Simulation summary

## HSbS2 in C2/m
PET-OMat-S+D3(BJ) (machine-learned potential) results
remark: without LO-TO splitting
highest Γ-point phonon frequency: 2531 cm-1

## CdMg₃GeO₆ in R3m, no. 160
PET-OMat-S (machine-learned potential) results
remark: without LO-TO splitting
highest Γ-point phonon frequency: 661 cm-1